First-principles data

Formula & Symmetry & Method & Result \\
\hline
Au$_{2}$Ag$_{2}$In$_{3}$Sn$_{5}$ & Fmm2, #42 & r²SCAN & mean bond length at the Sn site for 4-fold coordination 2.888 Å \\
La$_{2}$Au$_{4}$Zn$_{2}$GaSn & C222, #21 & PBEsol & mean bond length at the Sn site for 4-fold coordination 2.714 Å \\
SnPbGe3Si3 & Pm & r²SCAN & mean bond length at the Sn site for 4-fold coordination 2.594 Å; mean bond length at the Pb site for 4-fold coordination 2.630 Å \\